Compound	Space group	System	Theory	Remark	Result
CaNi3Si2	P6/mmm	-	OFR2	-	calculated VBM–CBM gap 0.00 eV
Ni3Si	Pm-3m	-	PET-OMAD-S (machine-learned potential)	-	volume per atom 10.4 Å³/atom
Rb2AgCuTe2	P-6m2	on the lattice of K2AgCuTe2	r²SCAN	-	Debye temperature from elastic wave velocities 207.8 K
Hf$_2$Sn$_3$S$_{10}$	P-3m1	-	M08-SO	-	calculated min. direct gap 4.600 eV
Ba$_2$YZrO$_6$	C2/m	(010)-plane biaxial strain: +0.75%	OFR2	-	DOS within ~0.2 eV of E$_F$ 1.020 states/eV per atom
TiCr$_6$Ge$_6$	P6/mmm	-	SCAN	-	DOS within ~0.4 eV of E$_F$ 0.777 states/eV per atom
double perovskite Ba$_2$CuOsO$_6$	-	-	GGA-PBEsol	-	volume per atom 13.2 Å³/atom
LaMn$_2$Sn$_2$	I4/mmm	-	LDA	not the ground state	total magnetic moment per atom 1.26 μB per atom
C$_4$H$_4$I$_2$ZnN$_2$	C2/c	-	rVV10	-	softest optical mode frequency at q = 0 (negative if unstable) 26.14 cm-1
Ti5Pb3	P63/mcm	-	GGA-PBEsol	-	DOS within ~0.4 eV of E$_F$ 1.042 states/eV per atom
PtPd3Co4	I4/mmm	-	rMS-RPBEl	-	DOS within ~0.2 eV of E$_F$ 0.820 states/eV per atom; spin polarization ratio near the Fermi energy -59.43 %; maximum local spin moment 2.055 μ_B
C$_{10}$H$_6$Tl$_2$F$_4$N$_4$	C2/m	pressurized to 2 GPa	PBEsol+D3(BJ)	-	conduction-band effective mass 1.72 m_0
C7H7ClO4	P-1	-	LDA	-	calculated min. direct gap 2.727 eV
α-Sr2VO4	I4/mmm	-	r²SCAN	-	DOS within ~0.2 eV of E$_F$ 0.282 states/eV per atom; spin polarization ratio near the Fermi energy 96.93 %; maximum local spin moment 0.997 μ_B
ZrNiSi	P-62m	-	HSE	-	DOS within ~0.2 eV of E$_F$ 0.307 states/eV per atom
In3NAsSb	Cm	Cm order with 33% unlike pairs	GGA-PBEsol	-	volume per atom 25.4 Å³/atom